DFT results

HfPdZn4 [P6/mmm] by DFT (PBEsol) -> cell volume per atom 14.9 Å³/atom
InSn [P6$_{3}$/mmc] by DFT (PBEsol) -> electronic density of states near the Fermi level (within about 0.2 eV) 0.507 states/eV per atom